When F-43m CdTe(110) on P-4m2 InGaP2(112) [zincblende (110)] is calculated with r2SCAN+rVV10 with HSE06 band edges, the Ev(CdTe) - Ev(InGaP2) is -0.0466 eV and the Ec(CdTe) - Ec(InGaP2) is -0.536 eV.